DFT results

Formula; Space group; System; Theory; Remark; Surface formation energy [J/m^2]
(010)-oriented orthorhombic K1 Na1 Pd1 S2 surface; Cmc21; film thickness 22.0 Å; DFT-PBEsol; -; 0.53
(10-10)-oriented hexagonal Ag5 Pt1 surface; P-62m; film thickness 12.8 Å; DFT-HSE06; doubtful: it includes the strain energy of another functional's geometry; 0.89
(110)-oriented tetragonal Ga1 Pt1 V1 surface; I4mm; film thickness 9.8 Å; MACE-MPA-0 (machine-learned potential); -; 1.52
(10-10)-oriented hexagonal Fe1 Ga3 Ge2 La3 surface; P-62m; film thickness 18.5 Å; DFT-PBEsol; -; 0.96